r2SCAN+rVV10//rev-vdW-DF2 predicts that the reaction CH₂CH* + O* → C₂H₂* + OH* on the Ru(0001) surface (remark: not checked against measurements) has a reaction energy (each species adsorbed separately) of 0.22 eV.

rev-vdW-DF2 gives cyclo[C(CHCH)CCHCHCH]* → cyclo[C(CHC)CCHCHCH]* + H* on Rh(211) (remark: not checked against measurements) a reaction energy (each species adsorbed separately) of -0.07 eV.

optB88-vdW//rev-vdW-DF2 predicts that the step SiH₄* + F* → SiH₃* + HF* on Mo(110) with a preadsorbed F coverage of 10.7 nm⁻² (slab area 1.12 × 10⁻¹⁴ cm² per cell) (remark: not checked against measurements; the layer rearranges into a higher form than its reference, and a lower one may exist; an adsorbed state may be short-lived; it may split as it lands; the layer has a lower arrangement that the search missed) has a reaction energy (each species adsorbed separately) of 0.23 eV.

HSE06-D3(BJ)//r2SCAN+rVV10 gives the reaction [CHO2]* + MoCl5 → Cl* + [CHO2]MoCl4 at a full inhibitor layer of HCOOH (bound by HCOOH + OH* → CHO2* + H2O; 4.1 per nm²) on amorphous SiO₂ surface bearing 4.1 OH groups per nm² (1.45 nm² of surface per supercell) (remark: not checked against measurements; one patch of a glass that a learned potential made; the slab has a lower form) a reaction energy (from the separated reactants to the adsorbed products) of -0.48 eV and a reaction energy (from the separated reactants to the separated products) of 0.18 eV.